First-principles data

formula  space group  system  functional  remark  ΔH_f [eV/atom]
rhombohedral ordered Hg0.5Zn0.5Se  R3m, no. 160  -  PET-OMat-S (machine-learned potential)  doubtful: it includes the strain energy of another functional's geometry  -0.4
hexagonal HgAgN  P-6m2, no. 187  -  SevenNet-l3i5 (machine-learned potential)  -  0.9
trigonal ordered HgS0.5Se0.25Te0.25  P3m1, no. 156  P3m1-ordered, unlike-pair fraction 10%  r²SCAN+D3(BJ)  doubtful: it includes the strain energy of another functional's geometry  -0.2
GeScGaTe4  R3m  -  PET-MAD-S 1.6 (machine-learned potential)  doubtful: it includes the strain energy of another functional's geometry  -0.6